Compound & Space group & Functional & Remark & Mixing energy relative to InOF and LuOF in the P21/c structure [meV atom⁻¹] \\
\hline
monoclinic LuInO$_{2}$F$_{2}$ & Pc & SevenNet-0 (machine-learned potential) & doubtful & 17.20 \\